## rhombohedral antimony triiodide (R-3, no. 148)
revTPSS results
remark: it relaxed far from the starting structure
unit-cell parameter a: 7.577 Å
unit cell dimension c: 26.068 Å
observed: a = 7.485, c = 20.93 Å (trigonal (red), AsI3 type, 298 K, X-ray powder diffraction)

## Sc<sub>4</sub>PdAu<sub>2</sub>Zn (R-3m, no. 166)
r²SCAN results
V<sub>zz</sub>(Au): 2.45 ×10²¹ V/m²
gold electric field gradient (EFG) asymmetry parameter: 0.00

## TiN<sub>0.52</sub>O<sub>1.22</sub>/4H-SiC interface
r²SCAN results
remark: a learned potential made the glass
insulator density: 3.604 g/cc
relative permittivity of the insulating film at optical frequencies: 6.176

## Cu<sub>2</sub>MgSiSe<sub>2</sub>S<sub>2</sub> (Fmm2, no. 42)
GW (G0W0@r2SCAN) results
calculated smallest valence-to-conduction band separation at the same k-point: 2.61 eV
calculated band-gap energy (incl. SOC): 2.60 eV
calculated smallest same-k valence-to-conduction gap with SOC: 2.60 eV

## CaAuGaAl (Cmc21)
r²SCAN results
V<sub>zz</sub>(Au): -6.93 ×10²¹ V/m²
gold electric field gradient (EFG) asymmetry parameter: 0.89

## Zr<sub>3</sub>WN<sub>6</sub> (Cmc2<sub>1</sub>, no. 36)
r²SCAN results
hole-polaron mass m<sub>pol</sub>: 3.7 m0

## cubic silicon nitride, point defect P<sub>N</sub>
r2SCAN with HSE06 band edges results
remark: further charges may be stable
trap depth E<sub>c</sub> − E<sub>t</sub> (−1/−2): 0.10 eV

## Ca<sub>2</sub>IrGa<sub>6</sub> (C2/m, no. 12)
r²SCAN results
magnitude of C<sub>Q</sub>(Ir): 60.0 MHz
highest-frequency Ir NQR line: 34.3 MHz

## Ta<sub>2</sub>CoAs (P2<sub>1</sub>/m, no. 11)
r2SCAN + SOC results
MAE density: 0.082 MJ/m³
magnetocrystalline anisotropy (MCA): 0.031 meV per magnetic atom

## lutetium calcium oxyborate (Cm, no. 8), p-type carriers
HSE06 + SOC results
S at carrier concentration 1e+18 cm⁻³ and T = 600 K: 768 uV/K
S at carrier concentration 1e+19 cm⁻³ and T = 600 K: 570 uV/K
S at carrier concentration 1e+20 cm⁻³ and T = 600 K: 371 uV/K
S at carrier concentration 1e+21 cm⁻³ and T = 600 K: 173 uV/K

## Ti2NbMo (F-43m)
r²SCAN results
bulk-to-shear modulus ratio: 6.03

## Y<sub>2</sub>AuGa<sub>7</sub> (P4mm, no. 99)
r²SCAN results
V<sub>zz</sub>(Au): -4.11 ×10²¹ V/m²
gold electric field gradient (EFG) asymmetry parameter: 0.00
magnitude of C<sub>Q</sub>(Au): 54.4 MHz
highest-frequency Au NQR line: 27.2 MHz

## LiTlHPO<sub>3</sub> (C2, no. 5)
r2SCAN+rVV10 results
rms vibrational amplitude of lithium along a single axis at T = 298 K: 0.136 Å
rms vibrational amplitude of thallium along a single axis at T = 298 K: 0.146 Å
rms vibrational amplitude of hydrogen along a single axis at T = 298 K: 0.196 Å
rms vibrational amplitude of phosphorus along a single axis at T = 298 K: 0.115 Å
rms vibrational amplitude of oxygen along a single axis at T = 298 K: 0.142 Å

## Zr4CoSi (P4/mcc)
r²SCAN results
Weiss constant θ: 74 K

## Pd3PtSb (C2/m)
r²SCAN results
V<sub>zz</sub>(Pt): -9.55 ×10²¹ V/m²
platinum electric field gradient (EFG) asymmetry parameter: 0.52

## chalcopyrite silver indium telluride, based on the r²SCAN-rVV10 crystal structure
G0W0@r2SCAN, plus r2SCAN's shift by spin-orbit coupling results
calculated band gap: 0.9 eV
observed: band gap = 0.96 eV (chalcopyrite)

## PbFCl-type EuIF
r2SCAN + SOC results
MAE density: 0.37 MJ/m³
magnetocrystalline anisotropy (MCA): 0.18 meV per magnetic atom

## rubidium metavanadate (Pbcm, no. 57), T/K = 300
r²SCAN results
κ<sub>L</sub> ∥ a (within one 100 nm grain): 0.70 W/m·K
b-axis lattice thermal conductivity of a single 100 nm grain: 1.1 W/m·K
lattice thermal conductivity along the c axis within a single 100 nm grain: 2.4 W/m·K

## Cd<sub>5</sub>OS<sub>4</sub> (I-4m2, no. 119), point defect Co<sub>Cd</sub>, Wyckoff 4e, fractional coordinates (0, 0, 0.22), defect formation energy minimized over allowed chemical potentials
r2SCAN with HSE06 band edges results
remark: further charges may be stable
midgap formation energy: 0.44 eV

## Tl2PuS2Cl2 (Cmcm)
r2SCAN+rVV10 results
plutonium site moment: 3.96 μ_B

## La2AuInTe5 (Cmc21)
r2SCAN+rVV10 results
V<sub>zz</sub>(Au): 27.0 ×10²¹ V/m²
gold electric field gradient (EFG) asymmetry parameter: 0.19
magnitude of C<sub>Q</sub>(Au): 357 MHz
highest-frequency Au NQR line: 180 MHz

## Ba<sub>6</sub>IrAu<sub>3</sub> (P2<sub>1</sub>/c, no. 14), 193Ir Mössbauer effect
r²SCAN results
Ir quadrupole splitting: -0.54 mm/s
V<sub>zz</sub>(Ir): -3.44 ×10²¹ V/m²
iridium electric field gradient (EFG) asymmetry parameter: 0.39

## ordered AgIn<sub>0.5</sub>Ga<sub>0.5</sub>Se<sub>2</sub> (I-4, no. 82), point defect Mn<sub>Ga</sub>, defect formation energy minimized over growth conditions
r2SCAN+rVV10 with HSE06 band edges results
remark: further charges may be stable
midgap formation energy: 0.54 eV

## La<sub>6</sub>IrPt<sub>2</sub>N (P2<sub>1</sub>/c, no. 14)
r²SCAN results
V<sub>zz</sub>(Ir): 6.96 ×10²¹ V/m²
iridium electric field gradient (EFG) asymmetry parameter: 0.76
magnitude of C<sub>Q</sub>(Ir): 137 MHz
highest-frequency Ir NQR line: 75.0 MHz

## PdAu<sub>2</sub> (I4/mmm, no. 139)
r²SCAN results
magnitude of C<sub>Q</sub>(Au): 6.27 MHz
highest-frequency Au NQR line: 3.13 MHz

## HfTi3O8 (P-1), Al on Ti's site, site 2i at 0.23 0.79 0.52, in the growth that favours it most
r2SCAN with HSE06 band edges results
midgap formation energy: 0.63 eV

## LuCuO<sub>2</sub> (P6<sub>3</sub>/mmc, no. 194)
GW (G0W0@r2SCAN) results
calculated band gap: 4.0 eV

## Fe<sub>2</sub>Co<sub>8</sub>Ni (C2/m, no. 12)
r2SCAN + SOC results
Fe orbital magnetic moment (spin quantization axis along [0.12 0 1]): 0.058 μ_B
Ni orbital magnetic moment (spin quantization axis along [0.12 0 1]): 0.044 μ_B
Fe orbital magnetic moment (spin quantization axis along b): 0.058 μ_B

## berlinite-type AlPO<sub>4</sub>(10−12) covered by Rh(001)
r2SCAN+rVV10 results
remark: this method failed a lab check: a work of adhesion's change between two substrates
interface separation energy: 0.87 J/m2
work of adhesion W<sub>ad</sub> (at most 2γ_metal): 0.87 J/m2
wetting angle θ: 136 degrees

## Ca<sub>4</sub>Ag<sub>5</sub>Au<sub>2</sub> (P2/m, no. 10)
r²SCAN results
V<sub>zz</sub>(Au): 24.8 ×10²¹ V/m²
gold electric field gradient (EFG) asymmetry parameter: 0.27
magnitude of C<sub>Q</sub>(Au): 328 MHz
highest-frequency Au NQR line: 166 MHz

## Ca<sub>2</sub>VO<sub>4</sub>Cl (Pbcm, no. 57), point defect La<sub>Ca</sub>, 4d position, fractional coordinates 0.36, 0.53, 0.25
r2SCAN with HSE06 band edges results
remark: further charges may be stable
trap depth E<sub>c</sub> − E<sub>t</sub> (+1/0): 0.91 eV

## MgIrSn<sub>4</sub> (I4/mcm, no. 140), 193Ir Mössbauer effect
r²SCAN results
Ir quadrupole splitting: -0.46 mm/s
V<sub>zz</sub>(Ir): -3.01 ×10²¹ V/m²
iridium electric field gradient (EFG) asymmetry parameter: 0.00